{"compound": "B2 cobalt monoaluminide", "measured": "bulk modulus = 162 GPa (CsCl type)", "method": "PET-OMat-S (machine-learned potential)", "K_0 [GPa]": 176}
{"compound": "monoclinic tantalum niobium antimonide TaNbSb2", "space_group": "C2, monoclinic", "method": "PET-OMat-S+D3(BJ) (machine-learned potential)", "K_0 [GPa]": 143}
{"compound": "hexagonal cadmium(II) telluride", "measured": "CdTe (4-coordinated): bulk modulus = 42 GPa", "method": "Stillinger-Weber (force field)", "K_0 [GPa]": 43}
{"compound": "rhombohedral Mn3SeO6", "space_group": "R3, rhombohedral", "method": "PET-OMat-S (machine-learned potential)", "K_0 [GPa]": 92}
{"compound": "trigonal indium gallium aluminum nitride InGaAlN3", "space_group": "P3m1, trigonal", "method": "SevenNet-l3i5 (machine-learned potential)", "K_0 [GPa]": 155}
{"compound": "TiGe", "space_group": "P63/mmc", "method": "DFT-r2SCAN", "K_0 [GPa]": 88}
{"compound": "tetragonal barium mercury zinc oxide Ba2HgZnO4", "space_group": "P4/mmm, tetragonal", "method": "PET-OMat-S (machine-learned potential)", "K_0 [GPa]": 53}
{"compound": "Ti2VTa2C5", "space_group": "R-3m", "method": "PET-OMAD-S (machine-learned potential)", "K_0 [GPa]": 273}